Calculated properties

| crystal | symmetry | system | method | remark | ¹⁷⁷Hf isotropic hyperfine parameter a_iso [MHz] | dipolar ¹⁷⁷Hf hyperfine coupling constant T (A∥ = a_iso + 2T) [MHz] |
|---|---|---|---|---|---|---|
| monoclinic hafnium(IV) oxide | P21/c | native oxygen interstitial, charge +1, spin 1/2, about C1 symmetry, nucleus: Hf with 7 O at 2.05 to 2.26 Å, 3.22 Å from the atom with the most spin | r2SCAN on HSE06 geometries | the isotropic part lacks core polarization | -6.37 | 0.44 |